First-principles data

amorphous SiO2 with 4.1 OH per nm², band of the bend of OH bonded to Si (mixed with the Si-O stretch of OH bonded to Si; O-C stretch of CH3 bonded to O; 2 modes per cell) at the reacting site after the step O-H* + Si(nPr)(OMe)3 → O-Si(nPr)(OMe)2* + MeOH, 1.5 nm² cell; PBEsol (remark: such values missed their lab check in r2SCAN+rVV10; one small patch, and a learned potential made the glass; another conformer than in r2SCAN+rVV10; the product may have lower forms); intensity-weighted ⟨ν̃_harm⟩ 1059 1/cm
4H-SiC (space group P63mc), W on C's site, 4H polytype, hexagonal (h) C site, charge +2, W relaxed off the site, like an interstitial beside a vacancy, no free-carrier scattering, averaged over directions; r²SCAN + T-matrix and Boltzmann transport (remark: this method missed its lab check on dopants that give free carriers; the defect's scattering is probably a little low; rough, as it's largely extrapolated to long waves); lattice part of the thermal conductivity at room temperature with 1 × 10²¹ defects per cm³ 25.2 W m⁻¹ K⁻¹